Computed values

dhcp aluminum, started as P63/mmc by LDA (VWN) (remark: doubtful: it includes the strain energy of another functional's geometry) → energy relative to the face-centred cubic (fcc) structure 15.00 meV per atom
2H-elemental silver, started as hcp by LDA (remark: doubtful: it includes the strain energy of another functional's geometry) → energy relative to the face-centred cubic (fcc) structure 4.59 meV per atom
Pt (platinum) [Im-3m] by rSCAN (remark: doubtful: it includes the strain energy of another functional's geometry) → energy relative to the face-centred cubic (fcc) structure 99.34 meV per atom